First-principles data

r2SCAN meta-GGA run on BaAlTaO5 in Cmce, no. 64 finished: bulk modulus B_0 = 105 GPa
r2SCAN meta-GGA run on MnFeSi2N4 in Pc, no. 7 finished: bulk modulus B_0 = 199 GPa
r2SCAN+rVV10 run on B4AsP3 in P-43m, no. 215 finished: bulk modulus B_0 = 164 GPa
r2SCAN meta-GGA run on WMo7Re in C2/m, no. 12 finished: bulk modulus B_0 = 288 GPa
r2SCAN meta-GGA run on YCuMg3S5 in C2/m, no. 12 finished: bulk modulus B_0 = 77 GPa
r2SCAN meta-GGA run on URh6Sn in P4/mmm, no. 123 finished: bulk modulus B_0 = 227 GPa
r2SCAN+rVV10 run on ordered Cd0.75Zn0.25O in R-3m, no. 166 finished: bulk modulus B_0 = 163 GPa
r2SCAN meta-GGA run on NaZr6AlBi in P4/nmm, no. 129 finished: bulk modulus B_0 = 60 GPa